Calculated properties

PBEsol predicts that a CaIrSi(101) slab (Pnma) has a work function of 2.49 eV.
r2SCAN predicts that the (10-17) surface of Cr4ZrN5 (R-3m) has a work function of 3.39 eV.
r2SCAN predicts that the (131) surface of YNiSn3 (Cmmm) (no spin) has a work function of 4.01 eV.
r2SCAN predicts that the (0001) surface of Cu3Ti3O8 (R-3m) has a work function of 4.72 eV.
r2SCAN predicts that an Ir$_2$Ga(11$\bar{3}$) slab (P2/m) has a work function of 5.11 eV.
r2SCAN gives an Ir$_5$Ge$_3$(010) slab (Pbam) a work function of 4.88 eV.
r2SCAN gives a HfGeSi(151) slab (Cmcm) a work function of 4.37 eV.
r2SCAN+rVV10 predicts that an ordered Ta$_{0.75}$Nb$_{0.25}$(210) slab (Fm$\bar{3}$m) has a work function of 4.17 eV.
r2SCAN gives a PdHfTi$_2$S$_6$(11$\bar{2}$6) slab (R$\bar{3}$) a work function of 5.64 eV.
r2SCAN predicts that an ordered RbMg$_{0.5}$Zn$_{0.5}$MnAs$_2$(010) slab (C222) has a work function of 1.86 eV.
PBEsol predicts that the (001) surface of MoC (Immm) has a work function of 5.37 eV. When MoC (phase not stated) is measured, the work function is 3.8 eV.
r2SCAN gives the DyRh2B2(116) surface (I4/mmm, #139) a work function of 3.75 eV.